## ZrMoN2 in P31m, no. 157
PET-OMat-S+D3(BJ) (machine-learned potential) results
remark: without LO-TO splitting
highest phonon wavenumber at q = 0 (without LO–TO splitting): 669 cm-1

## Ca4Au2Ge in R-3m, no. 166
DFT (PBEsol) results
remark: without LO-TO splitting
highest phonon wavenumber at q = 0 (without LO–TO splitting): 203 cm-1

## TiCo2Al2 in R3m, no. 160
DFT (PBEsol) results
remark: without LO-TO splitting
highest phonon wavenumber at q = 0 (without LO–TO splitting): 353 cm-1

## MgLaRu in P-62m
MACE-MPA-0 (machine-learned potential) results
remark: without LO-TO splitting
highest phonon wavenumber at q = 0 (without LO–TO splitting): 280 cm-1

## Pb3S2Se in P21/m, no. 11
PET-MAD-S 1.6 (machine-learned potential) results
remark: without LO-TO splitting
highest phonon wavenumber at q = 0 (without LO–TO splitting): 217 cm-1

## Sr2Rh3Sb4 in Fmmm, no. 69
MACE-MPA-0 (machine-learned potential) results
remark: without LO-TO splitting
highest phonon wavenumber at q = 0 (without LO–TO splitting): 191 cm-1

## YBiO2I2 in P4mm, no. 99
MACE-MPA-0+D3(BJ) (machine-learned potential) results
remark: without LO-TO splitting
highest phonon wavenumber at q = 0 (without LO–TO splitting): 474 cm-1

## MnFe6Al5 in Cmmm, no. 65
SevenNet-l3i5 (machine-learned potential) results
remark: without LO-TO splitting
highest phonon wavenumber at q = 0 (without LO–TO splitting): 388 cm-1

## ZrNiZn3 in P21/m, no. 11
PET-OMat-S (machine-learned potential) results
remark: without LO-TO splitting
highest phonon wavenumber at q = 0 (without LO–TO splitting): 244 cm-1

## ZrIn2Ga in I4/mmm
PET-OMAD-S (machine-learned potential) results
remark: without LO-TO splitting
highest phonon wavenumber at q = 0 (without LO–TO splitting): 186 cm-1

## TiVSn2S8 in P2/m
rVV10 results
remark: without LO-TO splitting
highest phonon wavenumber at q = 0 (without LO–TO splitting): 314 cm-1

## MgSi2O5 in Cmcm, no. 63
rigid-ion Morse (force field) results
remark: doubtful: it relaxed to a cell whose proportions differ from the given one's by over 8%; without LO-TO splitting
highest phonon wavenumber at q = 0 (without LO–TO splitting): 924 cm-1